DFT results

PBE run on Pb2LaTaO6 (space group Amm2) finished: V/N = 18.6 Å3/atom
HSEsol run on Li2 O6 Ti1 W1 (space group R3, No. 146), under 9 GPa finished: computed E_gap = 4.95 eV
HSE06 run on calomel (HgCl) finished: computed E_gap = 3.32 eV; vs measured: band gap = 3.5 eV
PBEsol run on Co3Pd4Ni3 (space group Cm), -2.4% uniaxial strain along [100] finished: longest center-to-vertex distance in the Ni coordination polyhedron = 2.831 angstrom, avg. transverse strain ε_T = 1.066 %
PBEsol run on Al1 Ga1 N3 Y1 (space group Imm2, No. 44), (001) biaxial strain, ε_∥ = +2.4%, ε_⊥ = 0 finished: mean nearest-neighbour (NN) spacing = 2.112 angstrom, minimum first-shell coordination distance d_min of Y = 2.323 angstrom, longest center-to-vertex distance in the Y coordination polyhedron = 2.355 angstrom
PBEsol run on S4 Sn1 V1 (space group Cmmm, No. 65), under 2 GPa finished: a-axis length = 7.968 angstrom, unit cell dimension b = 8.002 angstrom, c = 3.719 angstrom, volumetric mass density = 4.172 g cm⁻³, mean nearest-neighbour (NN) spacing = 2.361 angstrom, minimum first-shell coordination distance d_min of S = 2.324 angstrom
PBEsol run on Pt2 S2 Se1 Sn1 Te3, two-dimensional crystal, uniaxial ε = +2.4% along the shortest lattice translation (remark: doubtful) finished: reciprocal of the direction-averaged inverse hole effective mass = 0.858 m₀
PW91 run on Ti (space group I4/mmm) (remark: doubtful: it includes the strain energy of another functional's geometry) finished: total energy with respect to the P6/mmm structure = 101.2 meV per atom
r2SCAN+rVV10 run on Cr1 N1 (space group I4/mmm, No. 139), under uniaxial strain of +1% in the [001] direction (remark: doubtful) finished: electronic DOS in a window of about ±0.4 eV centered on the Fermi energy = 0.138 states/eV per atom
PBEsol run on CuAu-ordered InGaSb2, under uniaxial strain of +2% in the [110] direction (remark: without LO-TO splitting) finished: maximum zone-center phonon frequency (no LO-TO splitting) = 198 1/cm
LDA run on spinel CdCr2S4 (space group Fd-3m, No. 227), in the ferromagnetic phase finished: heat of formation = -0.69 eV atom⁻¹
PET-OMAD-S (machine-learned potential) run on NbSiC2 (space group P3m1) finished: C44 = 29.88 GPa, Poisson's ratio (Hill) = 0.349, aggregate compressional wave velocity V_P = 7.590 km/s, polycrystalline transverse sound velocity = 3.658 km/s, Debye temperature from elastic constants = 532.2 K
LAK run on Fe2 Ge2 La1 (space group I4/mmm, No. 139) (remark: doubtful: it includes the strain energy of another functional's geometry) finished: heat of formation = -0.01 eV atom⁻¹
PBE run on I2 Li4 Se2 Sr1 (space group P4/mmm, No. 123), [110] axis strained by +2%, remaining dimensions unchanged finished: reciprocal of the direction-averaged inverse hole effective mass = 0.703 m₀
PET-MAD-S 1.6 (machine-learned potential) run on Cd2SeTe (space group R3m) finished: total energy with respect to the P3m1 structure = 0.43 meV per atom
PBE run on Ca1 Cu1 O12 V4 (space group P-1, No. 2) (remark: doubtful) finished: reciprocal of the direction-averaged inverse hole effective mass = 3.914 m₀